Computed values

Formula  Symmetry  Theory  Remark  Heat of formation [eV/atom]  experimental value
orthorhombic HfTiSn₂O₈  Imm2  RPBE  -  -2.2  -
Ti3SnO8  R-3  MACE-MPA-0 (machine-learned potential)  -  -2.7  -
orthorhombic Cs₃CuAu₂Zr₃N₆  C222  PBEsol  -  -0.5  -
Ba2SrCaSn4O12  I4/mmm  LDA  -  -2.6  -
α-Si₃N₄  -  LDA  doubtful: it includes the strain energy of another functional's geometry  -1.5  formation enthalpy -828.9 kJ/mol (α)
rhombohedral Ga₆As₅Sb  R3  PET-OMAD-S (machine-learned potential)  -  -0.3  -
orthorhombic MoReS₂Te₂  Imm2  MACE-MPA-0 (machine-learned potential)  -  -0.5  -
orthorhombic RbKAl₂F₈  Cmmm  LDA  doubtful: it includes the strain energy of another functional's geometry  -3.7  -
D022 NbAl₃  I4/mmm  PET-OMAD-S (machine-learned potential)  -  -0.4  -
hexagonal Nb₄C₃N  P-6m2  r²SCAN  -  -0.6  -
W2MoGe2Si4  Fmm2  PBEsol  -  -0.3  -
tetragonal VNbO₄  I4₁md  PBEsol  -  -2.6  -
orthorhombic In₂GaSb₃  Imm2  PW91  -  -0.1  -
orthorhombic WCr₂Si₆  C222  PET-OMat-S (machine-learned potential)  -  -0.3  -
SiCO4  P1  MACE-MPA-0 (machine-learned potential)  -  -1.9  -
rhombohedral ordered Sn₀.₃₇₅Ge₀.₆₂₅  R3  PBE  -  0.2  -